Calculated properties

* HoPt₃ (space group Pm-3m, No. 221): r2SCAN enthalpy of formation -1.14 eV atom⁻¹
* As₃Sr₄ (space group Pbam, No. 55): r2SCAN+rVV10 me*[001] 0.27 m_0, electron effective mass along the a axis 2.5 m_0, electron effective mass along the b axis 2.7 m_0
* Ca2IrAgC (space group P4/mmm): r2SCAN width of the photon-energy range with hyperbolic dispersion 0.00 eV, average interband contribution to Im(ε) in the 800–2500 nm range 18
* I₂Pr₂Sn (space group P-3m1, No. 164): r2SCAN+rVV10 shifted to the HSE06 gap static index of refraction (electronic only) 4.02, ε_inf 16.2, n(589 nm) 2.19, double refraction at long wavelengths 1.458, birefringence Δn at 589 nm 1.493, optical absorption edge at 1 μm⁻¹ (direct transitions only) 0.57 eV